Calculated properties

Q: What does DFT (PBEsol) give for niobium molybdenum oxide (NbMoO5) (Amm2)?
A: The longest distance from Nb to its first shell of neighbours is 2.006 Å.